Calculated properties

With r²SCAN, of the electrons alone, at long wavelengths, we obtain for alpha-RbN3 [I4/mcm] a birefringence Δn of 0.202 and a refractive index of 1.585.
With r²SCAN, of the electrons alone, at long wavelengths, we obtain for AgTlTe [Pnma, orthorhombic] a birefringence Δn of 0.328 and a refractive index of 3.914.
Calculations on Bi2Te5O13 [P-1, triclinic] with r²SCAN, of the electrons alone, at long wavelengths yield a birefringence Δn of 0.097 and a refractive index of 2.208.
With r²SCAN, of the electrons alone, at long wavelengths, we obtain for Zr2O3(C4O4) [Cmmm] a birefringence Δn of 0.238 and a refractive index of 1.841.
Calculations on cubic double perovskite BiNaCs2F6 with HSE06, of the electrons alone, at long wavelengths yield a birefringence Δn of 0.000 and a refractive index of 1.516.
Calculations on Al2Mg2Se5 [P-3m1, trigonal] with r²SCAN, of the electrons alone, at long wavelengths yield a birefringence Δn of 0.038 and a refractive index of 2.318.
With r²SCAN, of the electrons alone, at long wavelengths, we obtain for Cs2NaYCl6 (cesium sodium yttrium chloride) [Fm-3m, cubic] a birefringence Δn of 0.000 and a refractive index of 1.642.
With r²SCAN, of the electrons alone, at long wavelengths, we obtain for ScKRb2Cl6 [Fm-3m, cubic] a birefringence Δn of 0.000 and a refractive index of 1.600.
With r²SCAN, of the electrons alone, at long wavelengths, we obtain for Al2CdSiAs4 [I-42m, tetragonal] a birefringence Δn of 0.019 and a refractive index of 3.095.
With r²SCAN, of the electrons alone, at long wavelengths, we obtain for Au3NaSe2 [P-3m1, trigonal] a birefringence Δn of 0.565.
Calculations on Sn2CdBr6 [R-3m, rhombohedral] with r²SCAN, of the electrons alone yield a birefringence Δn of 0.295 and a refractive index of 2.168.
With r²SCAN, of the electrons alone, at long wavelengths, we obtain for γ-lithium aluminate a birefringence Δn of 0.018 and a refractive index of 1.617. When LiAlO2 (P41212) is measured, the refractive index is 1.6197 (γ, single crystal, at 633 nm, in the basal plane).